Calculated properties

Ti(CH3)Cl(a) → TiCl(a) + CH3(a), TiN(100), N/Ti termination; harmonic transition-state theory on rev-vdW-DF2 (remark: this method missed its lab check on barriers); log10(k1/s⁻¹), forward step, T = 200 °C -4.4; log10(k1/s⁻¹), forward step, T = 300 °C -1.3; log10(k1/s⁻¹), forward step, T = 400 °C 0.9; log10 of the reverse rate constant in s⁻¹ at 300 °C, per site at unit coverages 10.6
Al(CH2CHCH2)(CH3)(a) → Al(CH3)(a) + CH2CHCH2(a), NiAl(110), Al/Ni termination; harmonic transition-state theory on rev-vdW-DF2 (remark: this method missed its lab check on barriers; no saddle was found on the path); log10(k1/s⁻¹), forward step, T = 200 °C 10.5; log10(k1/s⁻¹), forward step, T = 300 °C 10.9; log10(k1/s⁻¹), forward step, T = 400 °C 11.2; log10 of the reverse rate constant in s⁻¹ at 300 °C, per site at unit coverages 10.9
elementary step cyclo[C(CHCH)CHCHCHCH]* + O* -> cyclo[C(CHCH)CCHCHCH]* + OH* on the Rh(211) surface; harmonic transition-state theory on rev-vdW-DF2 (remark: this method missed its lab check on barriers); log10 of the forward rate constant in site⁻¹ s⁻¹ at 200 °C and unit coverages 4.5; log10 of the forward rate constant in site⁻¹ s⁻¹ at 300 °C and unit coverages 6.0; log10 of the forward rate constant in site⁻¹ s⁻¹ at 400 °C and unit coverages 7.1; log10 of the reverse rate constant in s⁻¹ at 300 °C, per site at unit coverages 3.4
the reaction Ru(C2H5)* → Ru(CH3CH)* + H* on Ru(10-15); harmonic transition-state theory on optB88-vdW//rev-vdW-DF2 (remark: the same calculation in rev-vdW-DF2 missed its lab check on barriers); log10(k1/s⁻¹), forward step, T = 200 °C 9.4; log10(k1/s⁻¹), forward step, T = 300 °C 10.1; log10(k1/s⁻¹), forward step, T = 400 °C 10.5; log10 of the reverse rate constant in s⁻¹ at 300 °C, per site at unit coverages 6.9
reaction Ni(tmeda)Cl2* → Ni(tmeda)Cl* + Cl* on Ni/Si-terminated NiSi(111), tmeda: tetramethylethylenediamine; harmonic transition-state theory on rev-vdW-DF2 (remark: this method missed its lab check on barriers; it probably has a faster way to split; further bonds break past the saddle); log10(k1/s⁻¹), forward step, T = 200 °C 11.4; log10(k1/s⁻¹), forward step, T = 300 °C 11.6; log10(k1/s⁻¹), forward step, T = 400 °C 11.8; log10 of the reverse rate constant in s⁻¹ at 300 °C, per site at unit coverages -5.8; log₁₀ of the surface reaction probability per collision from the gas phase at 300 °C 0.0
the reaction CHCHC* → CHCC* + H* on Al-terminated Al3Ti(110); harmonic transition-state theory on RPBE//rev-vdW-DF2 (remark: the surface itself rearranges; the saddle is mainly another motion than the bond's breaking); log10(k1/s⁻¹), forward step, T = 200 °C 0.7; log10(k1/s⁻¹), forward step, T = 300 °C 2.9; log10(k1/s⁻¹), forward step, T = 400 °C 4.4; log10 of the reverse rate constant in s⁻¹ at 300 °C, per site at unit coverages 3.9
surface reaction ZnCl(ads) + H(ads) → Zn(ads) + HCl(ads) on Co(0001); harmonic transition-state theory on rev-vdW-DF2 (remark: this method missed its lab check on barriers; probably too high; only an estimate, as no saddle converged); log10 of the forward rate constant in site⁻¹ s⁻¹ at 200 °C and unit coverages -3.9; log10 of the forward rate constant in site⁻¹ s⁻¹ at 300 °C and unit coverages -0.6; log10 of the forward rate constant in site⁻¹ s⁻¹ at 400 °C and unit coverages 1.7; log10 of the reverse rate constant in s⁻¹ at 300 °C, per site at unit coverages 11.3
reaction MoCp(CO)* → Mo(Cp)* + CO* on Mo(321); harmonic transition-state theory on rev-vdW-DF2 (remark: this method missed its lab check on barriers; the barrier may be far too high, as the path may not begin at the reactant's lowest pose); log10(k1/s⁻¹), forward step, T = 200 °C 6.1; log10(k1/s⁻¹), forward step, T = 300 °C 7.2; log10(k1/s⁻¹), forward step, T = 400 °C 8.0; log10 of the reverse rate constant in s⁻¹ at 300 °C, per site at unit coverages 10.2
dissociation of adsorbed SiF4 into SiF3* and F* on Si-terminated NiSi2(111); harmonic transition-state theory on rev-vdW-DF2 (remark: this method missed its lab check on barriers); log10(k1/s⁻¹), forward step, T = 200 °C 1.6; log10(k1/s⁻¹), forward step, T = 300 °C 3.4; log10(k1/s⁻¹), forward step, T = 400 °C 4.6; log10 of the reverse rate constant in s⁻¹ at 300 °C, per site at unit coverages -1.3; log₁₀ of the surface reaction probability per collision from the gas phase at 300 °C -10.0
reaction COOH* → CO* + OH* on Mo/Si-terminated tetragonal MoSi2(110); harmonic transition-state theory on rev-vdW-DF2 (remark: this method missed its lab check on barriers); log10(k1/s⁻¹), forward step, T = 200 °C 7.8; log10(k1/s⁻¹), forward step, T = 300 °C 8.9; log10(k1/s⁻¹), forward step, T = 400 °C 9.6; log10 of the reverse rate constant in s⁻¹ at 300 °C, per site at unit coverages -3.5
the reaction Al(C2H5)F* → Al(C2H5)* + F* on Al-terminated RuAl(100); harmonic transition-state theory on r2SCAN+rVV10//rev-vdW-DF2 (remark: the same calculation in rev-vdW-DF2 missed its lab check on barriers); log10(k1/s⁻¹), forward step, T = 200 °C 1.3; log10(k1/s⁻¹), forward step, T = 300 °C 3.3; log10(k1/s⁻¹), forward step, T = 400 °C 4.8; log10 of the reverse rate constant in s⁻¹ at 300 °C, per site at unit coverages 10.3
surface reaction SiClN(C(CH3)(NCH(CH3)2))(CH(CH3)2)(ads) → SiN(C(CH3)(NCH(CH3)2))(CH(CH3)2)(ads) + Cl(ads) on CoSi2(111) (Si termination); harmonic transition-state theory on RPBE//rev-vdW-DF2 (remark: the saddle is mainly another motion than the bond's breaking); log10(k1/s⁻¹), forward step, T = 200 °C 4.4; log10(k1/s⁻¹), forward step, T = 300 °C 5.8; log10(k1/s⁻¹), forward step, T = 400 °C 6.8; log10 of the reverse rate constant in s⁻¹ at 300 °C, per site at unit coverages 1.6
C2H6(ads) → 2 CH3(ads) on Al3Ta(110) with Al termination; harmonic transition-state theory on optB88-vdW//rev-vdW-DF2 (remark: the same calculation in rev-vdW-DF2 missed its lab check on barriers); log10(k1/s⁻¹), forward step, T = 200 °C -14.8; log10(k1/s⁻¹), forward step, T = 300 °C -10.2; log10(k1/s⁻¹), forward step, T = 400 °C -6.9; log10 of the reverse rate constant in s⁻¹ at 300 °C, per site at unit coverages -10.7; log₁₀ of the surface reaction probability per collision from the gas phase at 300 °C -21.9
dissociation of adsorbed CH3CH2CH2CH2 into CH3CH2CH2CH* and H* on Si-terminated Mo3Si(110); harmonic transition-state theory on RPBE//rev-vdW-DF2; log10(k1/s⁻¹), forward step, T = 200 °C 4.2; log10(k1/s⁻¹), forward step, T = 300 °C 5.8; log10(k1/s⁻¹), forward step, T = 400 °C 7.0; log10 of the reverse rate constant in s⁻¹ at 300 °C, per site at unit coverages 12.9
cleavage of the Al–CH3CH(CH2)CH3 bond in Al(CH3CH(CH2)CH3)(acac)* to form Al(acac)* and CH3CH(CH2)CH3* on Al/Co-terminated CoAl(110), acac: acetylacetonate; harmonic transition-state theory on optB88-vdW//rev-vdW-DF2 (remark: the same calculation in rev-vdW-DF2 missed its lab check on barriers; the program warned about an electronic state; an earlier saddle may be higher); log10(k1/s⁻¹), forward step, T = 200 °C 7.0; log10(k1/s⁻¹), forward step, T = 300 °C 8.5; log10(k1/s⁻¹), forward step, T = 400 °C 9.4
CCCCC* fragmentation step giving CCC* + C2* on an Ir(211) slab; harmonic transition-state theory on rev-vdW-DF2 (remark: this method missed its lab check on barriers); log10(k1/s⁻¹), forward step, T = 200 °C 1.1; log10(k1/s⁻¹), forward step, T = 300 °C 3.1; log10(k1/s⁻¹), forward step, T = 400 °C 4.5; log10 of the reverse rate constant in s⁻¹ at 300 °C, per site at unit coverages -2.5